DFT results

InGaZnO₄ in the amorphous state, Zn atom (bonded to 4 O; 3.82 Å from the defect) at interstitial H (charge -1; as a hydroxyl; nearest metals Zn at 2.3 Å, Zn at 2.5 Å, Ga at 2.6 Å, Zn at 2.6 Å and Ga at 2.7 Å) by LAK on r2SCAN geometries (remark: such values missed their lab check; a learned potential made the glass; metals trap two of the electrons, and in HSE06 such forms are almost never as stable as charge +1) → quadrupole coupling C_Q of ⁶⁷Zn 22.7 MHz